Calculated properties

formula; case; method; remark; result
CH3OH(ads) → CH3O(ads) + H(ads) on Si-terminated NiSi2(111); -; rev-vdW-DF2; -; "transition-state O–H bond length for the bond being broken 1.31 Å; magnitude of the imaginary frequency at the transition state in the rigid-slab approximation 1364 1/cm; transition-state net Bader charge of the adsorbate -0.47 e; zero-point energy correction to the forward activation energy -0.19 eV"
amorphous InGaZnO4 with a low mass density of 4.75 g cm⁻³; "O atom (bonded to 1 In and 2 Zn; 3.63 Å from the defect) at an O vacancy holding two H (charge +2; as one H on metal and a hydroxyl; the missing O was bonded to 1 In, 1 Ga and 1 Zn; nearest metals Ga at 1.8 Å, In at 2.1 Å, Zn at 2.6 Å, Ga at 3.1 Å and Zn at 3.8 Å)"; LAK on r2SCAN geometries; "such values missed their lab check; a learned potential made the glass"; oxygen-17 quadrupolar coupling C_Q 4.30 MHz
Zn at the fcc Cu Σ17(410)[001] symmetric tilt grain boundary; one Cu atom replaced by solute per 0.79 nm² of GB, 2.7 Å from the boundary plane; r2SCAN; this method missed its lab check; segregation energy ΔE_seg from a bulk Cu substitutional site (negative if bound) -0.02 eV
Ga–O bond scission in Ga(OH)2(H2O)–OZn(OH)(H2O)2 (cluster model of In-, Ga-, Zn- or Sn-based oxides like IGZO or ITO) by HCl in water; 3 additional explicit water molecules, 1 M preassociated etchant, incoming ligand binds to the metal first; ωB97M-V/C-PCM//B3LYP-D4; "this method missed its lab check; the change with temperature is unreliable; the metal has fewer neighbors than in many solids, so may react far more easily than its film; the metal may hold too few waters; ωB97M-V's barriers on metals are below measured ones; forms with a further bridge, which can be much lower, were left out"; log10(k_Eyring/s⁻¹) per bond at 80 °C with 1 mol/L pre-associated etchant 6.7
a-InZnO (In:Zn = 5:1); "In atom (with a share of the trapped electrons; neighbours O at 2.16, 2.18, 2.26, 2.33 and 2.62 Å; nearest metal In at 2.76 Å; 2.53 Å from the defect) at interstitial H (charge -1; as a hydroxyl; nearest metals In at 2.5 Å, In at 2.6 Å, In at 2.6 Å, In at 2.7 Å and In at 3.0 Å)"; r2SCAN; "not checked against measurements; a learned potential made the glass; it may ionize in a larger cell; metals trap two of the electrons, and in HSE06 such forms are almost never as stable as charge +1; includes a lasting rearrangement of the glass; without the cell's charged background, about 0.2 eV higher per unit of positive charge; with the core hole its sign may differ"; "ΔEB(In 1s, initial state) with respect to the pristine-film In average 0.27 eV; initial-state In 1s core-level binding energy shift relative to the same atom in the defect-free structure 0.71 eV"
glassy Al2O3; one Ne atom, lowest-energy solute site in one amorphous cell, centred 2.49 Å from the nearest atom of the solute-free host, minimum solute–host separation r(Ne–Al) = 2.62 Å; rev-vdW-DF2 on r2SCAN+rVV10 geometries; "not checked against measurements; a learned potential made the glass"; insertion energy (from the gas phase, negative when bound) 0.26 eV
two-atom system of uncharged Ar and Cd in free space; lowest state found, classical two-body scattering using the repulsive portion of V(R), COM collision energy; scalar-relativistic CCSD(T); "not checked against measurements; the basis may hold a barely bound electron too tightly"; MTCS at 3000 eV 0.658 Å²
bare Ru(0001); "surface Ru atom (bonded to 9 Ru, and to Si and I of the adsorbate; 0.1 Å above the adsorbate-free surface's top heavy atom) beside reacted SiI4 (split into Si (on Ru) and 4 × I (on Ru)), coverage 0.99 per nm²"; r2SCAN on r2SCAN+rVV10 geometries; other products may be lower; "net Bader charge of the ruthenium atom in the ground state -0.06 e; Bader charge of Ru with the core hole (hole charge included) -0.33 e"